Compound; Space group; observed; Theory; Result
AgGaGeSe4; I-4, #82; AgGaGeSe4 (tetragonal, I-42d): density 5.389 g/cm³ (calculated from X-ray cell); r2SCAN+rVV10; "density ρ 5.41 g/cm³; decomposition energy (negative if stable) -15 meV per atom; crystal binding energy relative to isolated atoms 3.45 eV atom⁻¹"
rock-salt TiC; Fm-3m; density 4.9 g/cm³ (cubic); DFT-PBEsol; "density ρ 5.03 g/cm³; decomposition energy (negative if stable) -43 meV per atom; Fermi-level density of states 0.14 per eV per atom"
ZnMn11O16; C222, #21; -; r2SCAN+U; "density ρ 4.90 g/cm³; decomposition energy (negative if stable) 0 meV per atom"
TcIr3; P6_3/mmc, #194; -; DFT-r2SCAN; "density ρ 19.81 g/cm³; decomposition energy (negative if stable) 24 meV per atom; crystal binding energy relative to isolated atoms 7.08 eV atom⁻¹; Fermi-level density of states 0.90 per eV per atom"
Cd11In(CN2)12; C2/m; -; B3LYP; "density ρ 4.56 g/cm³; decomposition energy (negative if stable) 109 meV per atom"
TiB; Pnma; density 4.5 g/cm³, cohesive energy 279 kcal/mol, or 6.05 eV per atom (298 K); DFT-r2SCAN; "density ρ 4.60 g/cm³; decomposition energy (negative if stable) -19 meV per atom; crystal binding energy relative to isolated atoms 6.33 eV atom⁻¹; Fermi-level density of states 0.45 per eV per atom"
BaLaAuS3; Cmcm; -; DFT-r2SCAN; "density ρ 6.04 g/cm³; decomposition energy (negative if stable) 42 meV per atom; crystal binding energy relative to isolated atoms 4.92 eV atom⁻¹"
tetragonal LaC2; I4/mmm; density 5.35 g/cm³ (293 K); DFT-r2SCAN; "density ρ 5.27 g/cm³; decomposition energy (negative if stable) -14 meV per atom; crystal binding energy relative to isolated atoms 6.71 eV atom⁻¹; Fermi-level density of states 0.33 per eV per atom"
YNi6Ge4; R-3m; -; DFT-r2SCAN; "density ρ 8.32 g/cm³; decomposition energy (negative if stable) 141 meV per atom; crystal binding energy relative to isolated atoms 4.65 eV atom⁻¹; Fermi-level density of states 0.73 per eV per atom"
Ca3Ga2O6; Pmc2_1, #26; -; DFT-r2SCAN; "density ρ 4.56 g/cm³; decomposition energy (negative if stable) 101 meV per atom; crystal binding energy relative to isolated atoms 5.28 eV atom⁻¹"
CdZn3O4; P3m1, #156; -; DFT-r2SCAN; "density ρ 6.04 g/cm³; decomposition energy (negative if stable) 56 meV per atom; crystal binding energy relative to isolated atoms 3.59 eV atom⁻¹"
Ca5Sn3O; I4/mcm, #140; -; DFT-r2SCAN; "density ρ 3.76 g/cm³; decomposition energy (negative if stable) 85 meV per atom; crystal binding energy relative to isolated atoms 3.81 eV atom⁻¹; Fermi-level density of states 0.44 per eV per atom"
simple hexagonal elemental tin; -; "Sn (I41/amd): cohesive energy 3.12 eV per atom (0 K); Sn (white tin (tetragonal), I41/amd): density 7.31 g/cm³"; DFT-r2SCAN; "density ρ 7.17 g/cm³; crystal binding energy relative to isolated atoms 3.13 eV atom⁻¹; Fermi-level density of states 0.473 per eV per atom"
Ba3Bi2Te2S4; R-3m; -; r2SCAN+rVV10; "density ρ 5.67 g/cm³; decomposition energy (negative if stable) 29 meV per atom; crystal binding energy relative to isolated atoms 4.11 eV atom⁻¹"
In31SnN32; Pm-3m; -; DFT-r2SCAN; "density ρ 8.45 g/cm³; decomposition energy (negative if stable) 176 meV per atom; crystal binding energy relative to isolated atoms 3.53 eV atom⁻¹; Fermi-level density of states 0.04 per eV per atom"
SbS; P-3m1, #164; -; r2SCAN+D4; "density ρ 4.90 g/cm³; decomposition energy (negative if stable) 81 meV per atom; Fermi-level density of states 0.04 per eV per atom"
dipotassium sodium aluminum hexafluoride (K2NaAlF6); Fm-3m, #225; density 3.002 g/cm³ (elpasolite, calculated from X-ray cell); DFT-r2SCAN; "density ρ 3.04 g/cm³; decomposition energy (negative if stable) -47 meV per atom; crystal binding energy relative to isolated atoms 4.64 eV atom⁻¹"
NaTbP2S6; P-1, #2; -; r2SCAN+rVV10; "density ρ 3.28 g/cm³; decomposition energy (negative if stable) -34 meV per atom"
liberite (lithium beryllium silicate); -; density 2.688 g/cm³ (liberite); r2SCAN+rVV10; "density ρ 2.74 g/cm³; decomposition energy (negative if stable) -37 meV per atom; crystal binding energy relative to isolated atoms 5.79 eV atom⁻¹"
cryolite-type Na3ScCl6; -; -; r2SCAN+rVV10; "density ρ 2.37 g/cm³; decomposition energy (negative if stable) -5 meV per atom; crystal binding energy relative to isolated atoms 3.85 eV atom⁻¹"
Zr6FeTe2; P-62m, #189; -; DFT-r2SCAN; "density ρ 7.42 g/cm³; decomposition energy (negative if stable) -7 meV per atom; crystal binding energy relative to isolated atoms 5.36 eV atom⁻¹; Fermi-level density of states 0.59 per eV per atom"
Nb2Si; I4/mcm; -; DFT-r2SCAN; "density ρ 7.26 g/cm³; decomposition energy (negative if stable) 25 meV per atom; crystal binding energy relative to isolated atoms 6.47 eV atom⁻¹; Fermi-level density of states 0.60 per eV per atom"
tin(IV) oxide (SnO2); P3_221, #154; "SnO2 (cassiterite, P42/mnm): density 6.99 g/cm³ (pure material); SnO2 (tetragonal, P42/mnm): cohesive energy 1370 kJ/mol, or 4.733 eV per atom (atomization energy at 0 K)"; DFT-r2SCAN; "density ρ 4.98 g/cm³; decomposition energy (negative if stable) 421 meV per atom; crystal binding energy relative to isolated atoms 4.43 eV atom⁻¹"
SrMg5; P6/mmm, #191; -; DFT-r2SCAN; "density ρ 2.09 g/cm³; decomposition energy (negative if stable) 20 meV per atom; crystal binding energy relative to isolated atoms 1.78 eV atom⁻¹; Fermi-level density of states 0.52 per eV per atom"
ScInTe3; R3m, #160; -; DFT-r2SCAN; "density ρ 5.29 g/cm³; decomposition energy (negative if stable) 11 meV per atom; crystal binding energy relative to isolated atoms 3.59 eV atom⁻¹"
GeNb3Te6; Pnma; -; r2SCAN+D4; "density ρ 6.88 g/cm³; decomposition energy (negative if stable) -1 meV per atom; Fermi-level density of states 0.32 per eV per atom"
Bi2Se2S; Pnma, #62; -; r2SCAN+rVV10; "density ρ 7.47 g/cm³; decomposition energy (negative if stable) 9 meV per atom; crystal binding energy relative to isolated atoms 3.15 eV atom⁻¹"
cubic spinel CdV2O4; -; density 5500 kg/m³, or 5.5 g/cm³; DFT-r2SCAN; "density ρ 5.64 g/cm³; decomposition energy (negative if stable) 33 meV per atom; crystal binding energy relative to isolated atoms 5.37 eV atom⁻¹"
Nb5Ga3B; P6_3/mcm, #193; -; DFT-r2SCAN; "density ρ 8.12 g/cm³; decomposition energy (negative if stable) -18 meV per atom; crystal binding energy relative to isolated atoms 5.76 eV atom⁻¹; Fermi-level density of states 0.31 per eV per atom"
Sr2ZnN2; I4/mmm, #139; -; r2SCAN+rVV10; "density ρ 4.75 g/cm³; decomposition energy (negative if stable) -144 meV per atom; crystal binding energy relative to isolated atoms 3.79 eV atom⁻¹"
Sc5HfC4; C2/m, #12; -; DFT-r2SCAN; "density ρ 4.82 g/cm³; decomposition energy (negative if stable) 20 meV per atom; crystal binding energy relative to isolated atoms 6.38 eV atom⁻¹; Fermi-level density of states 0.19 per eV per atom"
HoNiSi2; Cmcm, #63; -; DFT-r2SCAN; "density ρ 7.31 g/cm³; decomposition energy (negative if stable) -28 meV per atom; Fermi-level density of states 0.33 per eV per atom"